Formula; Symmetry; Theory; Enthalpy of formation [eV/atom]
Ca5Au2Te2; R-3m; r²SCAN+rVV10; -1.11
MgPdSn; P6_3mc; PBEsol; -0.48
B6Bi; Pm-3m; r2SCAN; 0.37
Ca2CoNbO6; R-3; r²SCAN+U; -2.78
LiAcH3; Pm-3m; BEEF-vdW; -0.36
CdZn; R-3m; PBEsol; 0.09
Tc2C; P-3m1; r²SCAN+rVV10; 0.23
Sc2TcAu; Fm-3m; r2SCAN; -0.54
AlSiF7; Imma; r2SCAN; -3.53
ZnN4H8Cl2; C2/m; r²SCAN+D4; -0.47
LuNiIrB2; I-4m2; r2SCAN; -0.68
BaCa2P2; P-3m1; r2SCAN; -1.36
MgZnSi; F-43m; r2SCAN; -0.05
Nb2BeB2; Cmcm; r2SCAN; -0.71
Ba2Sb2HF; Pm; r²SCAN+rVV10; -1.60
AgInSe; P4/nmm; r²SCAN+rVV10; -0.19